First-principles data

According to DFT (r2SCAN), Zr2CoAs (Amm2) has a states at the Fermi level per eV per atom of its element (Zr 4d) of 0.60, a states at the Fermi level per eV per atom of its element (Co 3d) of 0.44, a states at the Fermi level per eV per atom of its element (As 4s) of 0.006 and a states at the Fermi level per eV per atom of its element (As 4p) of 0.032. According to DFT (r2SCAN), Mg2Ni3Ga4 (Fmmm) has a states at the Fermi level per eV per atom of its element (Ni 3d) of 0.72, a states at the Fermi level per eV per atom of its element (Ga 4s) of 0.070 and a states at the Fermi level per eV per atom of its element (Ga 4p) of 0.42. According to r2SCAN+rVV10, La6FeAs2 (P-62m) has a states at the Fermi level per eV per atom of its element (La 5d) of 0.94, a states at the Fermi level per eV per atom of its element (La 4f) of 0.13, a states at the Fermi level per eV per atom of its element (Fe 3d) of 0.71, a states at the Fermi level per eV per atom of its element (As 4s) of 0.022 and a states at the Fermi level per eV per atom of its element (As 4p) of 0.15. According to DFT (r2SCAN), Eu2AlTiO6 (P2_1/c) has a states at the Fermi level per eV per atom of its element (Eu 5d) of 0.027, a states at the Fermi level per eV per atom of its element (Eu 4f) of 4.69, a states at the Fermi level per eV per atom of its element (Al 3p) of 0.002, a states at the Fermi level per eV per atom of its element (Ti 3d) of 0.061 and a states at the Fermi level per eV per atom of its element (O 2p) of 0.073. At the DFT (r2SCAN) level, Sc2Ga2Te (R-3m) shows a states at the Fermi level per eV per atom of its element (Sc 3d) of 0.29, a states at the Fermi level per eV per atom of its element (Ga 4s) of 0.006, a states at the Fermi level per eV per atom of its element (Ga 4p) of 0.062, a states at the Fermi level per eV per atom of its element (Te 5s) of 0.00 and a states at the Fermi level per eV per atom of its element (Te 5p) of 0.045. According to DFT (r2SCAN), NiIr5 (Amm2) has a states at the Fermi level per eV per atom of its element (Ni 3d) of 1.02 and a states at the Fermi level per eV per atom of its element (Ir 5d) of 0.96. At the DFT (r2SCAN) level, AgZn4In (F-43m) shows a states at the Fermi level per eV per atom of its element (Ag 4d) of 0.038, a states at the Fermi level per eV per atom of its element (Zn 3d) of 0.007, a states at the Fermi level per eV per atom of its element (In 5s) of 0.15 and a states at the Fermi level per eV per atom of its element (In 5p) of 0.24. According to DFT (r2SCAN), Hf3RhO (Cmcm) has a states at the Fermi level per eV per atom of its element (Hf 5d) of 0.47, a states at the Fermi level per eV per atom of its element (Rh 4d) of 0.35 and a states at the Fermi level per eV per atom of its element (O 2p) of 0.046. According to DFT (r2SCAN), Zr2NbRu5B2 (P4/mbm) has a states at the Fermi level per eV per atom of its element (Zr 4d) of 0.22, a states at the Fermi level per eV per atom of its element (Nb 4d) of 0.22, a states at the Fermi level per eV per atom of its element (Ru 4d) of 0.24 and a states at the Fermi level per eV per atom of its element (B 2p) of 0.12. According to DFT (r2SCAN), Pd2AgSn (Fm-3m) has a states at the Fermi level per eV per atom of its element (Pd 4d) of 0.26, a states at the Fermi level per eV per atom of its element (Ag 4d) of 0.063, a states at the Fermi level per eV per atom of its element (Sn 5s) of 0.085 and a states at the Fermi level per eV per atom of its element (Sn 5p) of 0.52. At the DFT (r2SCAN) level, Nb14MoIr (P4/mmm) shows a states at the Fermi level per eV per atom of its element (Nb 4d) of 0.85, a states at the Fermi level per eV per atom of its element (Mo 4d) of 0.70 and a states at the Fermi level per eV per atom of its element (Ir 5d) of 0.32. According to DFT (r2SCAN), Mo2CoB2 (Immm) has a states at the Fermi level per eV per atom of its element (Mo 4d) of 0.62, a states at the Fermi level per eV per atom of its element (Co 3d) of 1.09 and a states at the Fermi level per eV per atom of its element (B 2p) of 0.094. At the DFT (r2SCAN) level, YbCu4Al8 (I4/mmm) shows a states at the Fermi level per eV per atom of its element (Yb 5d) of 0.36, a states at the Fermi level per eV per atom of its element (Yb 4f) of 0.49, a states at the Fermi level per eV per atom of its element (Cu 3d) of 0.056 and a states at the Fermi level per eV per atom of its element (Al 3p) of 0.16. At the DFT (r2SCAN) level, Mo2CuAl5 (P4/mmm) shows a states at the Fermi level per eV per atom of its element (Mo 4d) of 0.23, a states at the Fermi level per eV per atom of its element (Cu 3d) of 0.051 and a states at the Fermi level per eV per atom of its element (Al 3p) of 0.043. At the DFT (r2SCAN) level, Ni2In9 (P2/m) shows a states at the Fermi level per eV per atom of its element (Ni 3d) of 0.43, a states at the Fermi level per eV per atom of its element (In 5s) of 0.074 and a states at the Fermi level per eV per atom of its element (In 5p) of 0.31. At the DFT (r2SCAN) level, Nb2WCo9 (P4/mmm) shows a states at the Fermi level per eV per atom of its element (Nb 4d) of 0.099, a states at the Fermi level per eV per atom of its element (W 5d) of 0.10 and a states at the Fermi level per eV per atom of its element (Co 3d) of 0.51.